Calculated properties

At the LAK on r²SCAN geometries level, an O atom (bonded to 3 Ga at 1.81 to 1.94 Å) (the lower in coupling of 2 such) in amorphous indium gallium oxide with an atomic In:Ga ratio of 1:5 (quenched structure 3, no defects) (remark: such values missed their lab check; a learned potential made the glass) shows a nuclear quadrupole coupling constant C_Q of ¹⁷O of 4.00 MHz.
According to rev-vdW-DF2, the Sn_Ru defect 4.4 Å below the Ru(10$\bar{1}$1) surface has a Sn height above the topmost atoms of the clean surface of -4.33 Å, a Sn displacement from the ideal lattice site of 0.04 Å, a closest tin–ruthenium contact distance of 2.71 Å, a Bader charge on Sn of 0.60 e and a largest shift in a host atom's position of 0.14 Å.
According to RPBE//rev-vdW-DF2, the reaction CCCC* → 2 C2* on Sc/Si-terminated ScSi(010) (axes c < a < b) (remark: not checked against measurements) has a surface reaction energy ΔE, each adsorbate in its own cell of -0.10 eV.
At the HSE06 on r²SCAN+rVV10 geometries level, an isolated slab with 8 metal-atom layers built from bulk ferroelectric Pca21 Hf$_{0.5}$Zr$_{0.5}$O$_{2}$ in the (011) orientation (P ∥ c, alt. Hf/Zr planes, Cl⁻ ads. on (+) face, H⁺ ads. on (−) face, 1 each per 37 Å²) (remark: not checked against measurements; the bare film is only metastable; sensitive to the arrangement of H) shows an ionization potential change ΔI compared with the bare slab (bulk valence band top to vacuum level, both faces averaged) of 1.27 eV.
At the HSE06-D3(BJ)//r²SCAN+rVV10 level, the reaction AlCl3(g) → AlCl2* + Cl* (dissociative adsorption; AlCl2 goes to the N rest atom and Cl to the Al adatom) at an adatom and the nearest rest atom (bare Al and bare N) on clean 2×2-reconstructed AlN(000$\bar{1}$) with aluminum adatoms (cell area 1.00 nm²) (remark: not checked against measurements) shows a ΔE$_{ads}$ of the pre-reaction complex (negative when bound) of -5.75 eV and a reaction energy ΔE$_{r}$ with respect to the isolated reactants of -6.56 eV.
According to harmonic transition-state theory on rev-vdW-DF2, the reaction Co(CO)4* → Co(CO)3* + CO* on Co/Si-terminated CoSi(100) precovered with 3.4 CO per nm² (1.17 nm² cell) (remark: this method missed its lab check on clean surfaces' barriers; only an estimate, as no saddle converged; may be too fast, as any rise to the separated fragments isn't counted) has a log₁₀ of the reaction probability per gas-surface collision at 300 °C, without blocking by the layer of 0.0.
According to DFT-r2SCAN, cleavage fracture on (100) planes in silica (P4$_{2}$/mnm, no. 136) (rutile-type, interlayer spacing 0.47 Å at the cleavage plane, O as the top layer of each surface) has a cleavage stress σ at an opening of 1.4 Å (unrelaxed) of 12.1 GPa, a cleavage stress σ at an opening of 1.9 Å (unrelaxed) of 5.29 GPa, a cleavage stress σ at an opening of 2.6 Å (unrelaxed) of 1.95 GPa and a cleavage stress σ at an opening of 3.6 Å (unrelaxed) of 0.48 GPa.
At the DD-PBE0 on HSE06 geometries level, Mg on Al's site next to Y on Al's site in alpha-Al2O3 (R-3c) (charge +1, spin 1, about C1 symmetry, nucleus: Y with 8 O at 2.07 to 3.04 Å, part of the defect, 3.11 Å from the atom with the most spin) shows a ∫(ρ↑ − ρ↓) dV over the atom's Voronoi cell of 0.011 electrons.
At the r²SCAN+rVV10 level, the reaction Si-H* + MgCp2 → Si-Mg(C5H5)* + CpH (ligand exchange on a hydrogen-ended surface) on Si0.5Ge0.5(100)-(2×1), with one H on each dimer atom (1.22 nm² cell) (remark: one random arrangement of the alloy) shows a ΔE$_{ZPE}$ of the intrinsic activation barrier (adsorbed state → TS) of -0.07 eV, a zero-point energy correction to the transition-state energy relative to the separated reactants of -0.07 eV, a ZPE contribution to the adsorption energy of the precursor state before reaction of 0.00 eV and a change in the reaction energy on including ZPE, for separated reactants going to separated products of 0.05 eV.
At the r²SCAN+rVV10 level, a bilayer of MoSiGeN4 (N-Si-N-Mo-N-Ge-N from the bottom) on WSi2N4 in AbBcBbA CbBaBbC stacking (stacking listed bottom to top, anions in uppercase, layers strained to a common in-plane lattice constant) (remark: not checked against measurements) shows an energy relative to the AbBcBbA BaAcAaB stacking of 44.42 meV per unit cell, an interlayer distance between facing atomic planes of 3.128 Å, a potential step ΔV (upper minus lower vacuum) of -577.4 mV, an interlayer C-mode frequency (rigid-layer approximation) of 8.5 cm-1, a rigid-layer compressional mode frequency of 27.4 cm-1 and a net number of electrons transferred per unit area from the lower layer to the upper layer of 0.03 ×10¹² cm⁻².
According to DFT-r2SCAN, a Ga atom (with a share of the trapped electrons; neighbours O at 1.86, 1.87 and 1.92 Å; nearest metal In at 2.64 Å; 1.7 Å from the defect) at an O vacancy (charge 0; the missing O was bonded to 1 In, 1 Ga and 1 Zn; nearest metals In at 1.3 Å, Ga at 1.7 Å, Zn at 3.2 Å, In at 3.4 Å and Zn at 3.5 Å) in amorphous oxide with a metal composition of In:Ga:Zn = 1:2:1 (remark: not checked against measurements; a learned potential made the glass; includes a lasting rearrangement of the glass; with the core hole its sign may differ) has an initial-state Ga 1s core-level shift (CLS) from the mean Ga binding energy in the defect-free film of 0.57 eV and a Ga 1s binding energy shift in the initial-state approximation, relative to the same atom without the defect of 0.36 eV.
According to r²SCAN+rVV10, a short-circuited Cr(001)/PbTiO$_{3}$(001)/Cr(001) capacitor with a tetragonal P4mm film (16 cation planes thick, ending in TiO2 below and PbO above, bcc Cr strained to fit the film, abrupt single-domain model, polarized toward the top interface, planes counted from the interface that the polarization points away from) (remark: not checked against measurements) has a plane-resolved DOS at E = E$_{F}$ in cation plane no. 1 of 0.20 per eV per cation, a plane-resolved DOS at E = E$_{F}$ in cation plane no. 2 of 0.0046 per eV per cation, a plane-resolved DOS at E = E$_{F}$ in cation plane no. 3 of 0.0042 per eV per cation, a plane-resolved DOS at E = E$_{F}$ in cation plane no. 4 of 0.00012 per eV per cation, a plane-resolved DOS at E = E$_{F}$ in cation plane no. 5 of 0.00020 per eV per cation and a plane-resolved DOS at E = E$_{F}$ in cation plane no. 6 of 1.3e-05 per eV per cation.
According to HSE06 on r²SCAN geometries, an O atom (bonded to 3 In; 1.79 Å from the defect) at interstitial H (charge +1; as a hydroxyl; nearest metals In at 2.6 Å, In at 2.7 Å, In at 2.8 Å, In at 2.9 Å and In at 3.1 Å) in amorphous indium zinc oxide with an atomic In:Zn ratio of 5:1 (remark: such values missed their lab check; a learned potential made the glass) has a nuclear quadrupole coupling constant C_Q of ¹⁷O of 3.88 MHz.
According to r²SCAN+rVV10, the band of the antisymmetric Ru-C stretch of CH2 bonded to C and Ru (2 modes per cell) at the reacting site after the step Ru(dmbd)(CO)3 → Ru(dmbd)(CO)2* + CO* (dmbd = 2,3-dimethylbutadiene) on bare molybdenum (110) substrate (1.1 nm² surface cell) (remark: such values missed their lab check in r2SCAN+rVV10; the product may have lower forms) has a position of the band's lowest-lying mode in the harmonic approximation of 337 cm-1 and a harmonic frequency ω of the band's highest-frequency mode of 347 cm-1.
At the DFT-r2SCAN level, tungsten diffusion along the CSL heterointerface of Ru(0001) and Ti-terminated TiN(111) (16:13 surface unit cells, twist angle 13.9°, in-plane strain in TiN of 0.3% and 0.3%) (remark: this method missed its lab check; an idealized interface) shows an energy penalty for substitutional occupancy by W relative to its most stable state there of 0.00 eV and a relative energy of the substitutional W–vacancy pair on Ru sites, referenced to the most stable W state there of 1.69 eV.
According to r²SCAN molecular dynamics, the recoil ejection of ZnBr from the surface of a-InGaZnO$_{4}$ with each replaced O exchanged for 2 Br, 0.9 per nm², starting from the bare surface (ZnBr (bridging ligands included) given a 12.58 eV kick normal to and out of the surface, 2 Zn-O, 1 Zn-Br and 1 Br-Zn bonds to the surface, Zn lying 1.53 Å below the top atom, 1.16 nm² lateral cell, 0 K, one MD run) (remark: a learned potential made the glass) has an increase in potential energy at t = 14.11 fs of 0.75 eV, an increase in potential energy at t = 25.51 fs of 1.58 eV, an increase in potential energy at t = 39.84 fs of 2.60 eV, an increase in potential energy at t = 55.27 fs of 3.49 eV, an increase in potential energy at t = 71.54 fs of 4.25 eV and an increase in potential energy at t = 88.47 fs of 4.69 eV.
At the r²SCAN+rVV10 level, a bilayer of GaSe-type GaInTe2 (Te-Ga-In-Te from the bottom) sliding from AbbA BccB to AbbA CaaC stacking (site letters run upward through the stack, cations lowercase and anions uppercase) (remark: not checked against measurements) shows a sliding barrier (out of AbbA CaaC stacking) of 17.89 meV per unit cell.
According to RPBE, W solute at the CSL-matched Cu(111)‖Ti(0001) interface (solute coverage 1 atom per 0.66 nm², 4:3 coincidence cell, 30° rotation, Ti strained -0.6% and -0.6%) (remark: the same calculation in r2SCAN missed its lab check; an idealized interface, with no sites tried inside the Ti; the conductor would break within itself first) has a Rice-Wang ΔW$_{sep}$ per solute, solute retained on the cleaved Cu surface (< 0 embrittling) of 0.80 eV.
According to DD-r²SCAN, Si-site Al next to a vacant C site in 4H-silicon carbide (C at the h site, Si at the k site, total moment 0 μB for q = +1 and 1 μB for q = 0, metastable geometry for q = +1) has a (0/+1) level relative to the valence band maximum of 2.04 eV and a (0/+1) level's depth below the conduction band minimum of 1.46 eV.
According to harmonic transition-state theory on rev-vdW-DF2, the reaction Cu(P(CH3)3)(acac)* → Cu(acac)* + P(CH3)3* on Al-terminated θ-CuAl2(001) precovered with 15.9 Al per nm² (1.83 nm² cell, acac: acetylacetonate) (remark: this method missed its lab check on clean surfaces' barriers; an adsorbed state may be short-lived; may be too fast, as any rise to the separated fragments isn't counted) has a lg(k$_{fwd}$/s⁻¹) at 200 °C of 10.1, a lg(k$_{fwd}$/s⁻¹) at 300 °C of 10.8 and a lg(k$_{fwd}$/s⁻¹) at 400 °C of 11.4.
At the DFT-HSE06 level, Zr-site Ni in m-zirconia (charge 0, spin 1, about C1 symmetry, nucleus: O with 1 Ni at 1.86 Å and 2 Zr at 2.07 to 2.08 Å, 1.86 Å from the atom with the most spin) (remark: a lower, rearranged state exists) shows an oxygen-17 hyperfine interaction tensor eigenvalue closest to zero of -5.77 MHz, a ¹⁷O principal hyperfine coupling constant (middle by magnitude) of 7.26 MHz, a ¹⁷O principal hyperfine coupling constant (largest in magnitude) of -7.97 MHz and a core-polarisation term of the isotropic ¹⁷O HFCC of -4.03 MHz.
According to r²SCAN on r²SCAN+rVV10 geometries, a Cl atom (in Cl3Hf; bonded to Hf; Cl-Hf 2.35 Å) of reacted HfCl4 (split into Cl3Hf (on Hf and O) and Cl (on Hf)) on bare, unpassivated amorphous HfO$_{2}$ (adsorbed at an areal density of 0.84/nm²) (remark: one small patch, and a learned potential made the glass; other products may be lower) has a Bader charge on Cl in the ground state of -0.62 e, a QTAIM charge of Cl in the presence of the core hole, including the hole's charge of 0.10 e and a core-hole-induced increase in the adsorbate's Bader electron count (overestimates CT) of 0.23.
At the optB88-vdW//rev-vdW-DF2 level, the reaction Ru(chd)(CO)3* → Ru(CO)3* + chd* on Al-terminated RuAl(100) precovered with 14.9 Al per nm² (1.61 nm² cell, chd: 1,3-cyclohexadiene) (remark: the same calculation in rev-vdW-DF2 missed its lab check on clean surfaces' barriers; the layer is metastable; the clean surface's value is doubtful; DFT didn't follow the whole path; it binds differently on the clean surface) shows a coverage-induced shift of the transition-state energy from its clean-surface value, both relative to the gas phase of -0.26 eV.
According to ωB97M-V//ωB97X-D3(BJ), the reactant complex of the gas-phase protolysis WH2Cp2 + HBr → WHCp2Br + H2 (total electron spin 0) (remark: not checked against measurements) has a H(298 K) − ΣH(free reactants, 298 K) of -33.6 kJ mol⁻¹.